Calculated properties

r²SCAN+rVV10 run on Mg2HgTe3 (space group Cc) finished: average Bader charge of Mg = 1.60 e, average Bader charge of Hg = 0.20 e, average Bader charge of Te = -1.13 e
r²SCAN+rVV10 run on BaIn2SnBi2 (space group Pmc21) finished: average Bader charge of Ba = 1.21 e, average Bader charge of In = 0.10 e, average Bader charge of Sn = -0.24 e, average Bader charge of Bi = -0.59 e
r²SCAN run on Lu2MoO6 (space group I41/acd) finished: average Bader charge of Lu = 2.24 e, average Bader charge of Mo = 2.78 e, average Bader charge of O = -1.21 e
r²SCAN run on Gd2WO6 (space group P212121) finished: average Bader charge of Gd = 2.22 e, average Bader charge of W = 3.13 e, average Bader charge of O = -1.26 e
r²SCAN run on La2Co2Ga2N (space group C2/m) finished: average Bader charge of La = 1.51 e, average Bader charge of Co = -0.18 e, average Bader charge of Ga = -0.59 e, average Bader charge of N = -1.50 e
r²SCAN run on CaY3Mn4Si4 (space group P4mm) finished: average Bader charge of Ca = 1.32 e, average Bader charge of Y = 1.51 e, average Bader charge of Mn = 0.31 e, average Bader charge of Si = -1.78 e
r²SCAN run on high-temperature monoclinic BiPO4 finished: average Bader charge of Bi = 2.16 e, average Bader charge of P = 3.87 e, average Bader charge of O = -1.51 e
r²SCAN+rVV10 run on La5RhTe4 (space group I4/mmm) finished: average Bader charge of La = 1.48 e, average Bader charge of Rh = -1.83 e, average Bader charge of Te = -1.39 e